DFT results

Within r2SCAN meta-GGA, rutile titania in P4_2/mnm (remark: doubtful: it includes the strain energy of another functional's geometry) is found to have a total energy with respect to the C2/m structure of 6.86 meV atom⁻¹.